Simulation summary

At the LAK on r2SCAN geometries level, an O atom (bonded to 1 In, 1 Ga and 2 Zn at 1.97 to 2.12 Å) in amorphous InGaZnO4 (defect-free, quenched sample 7) (remark: such values missed their lab check; a learned potential made the glass) shows an oxygen-17 quadrupolar coupling C_Q of 2.95 MHz.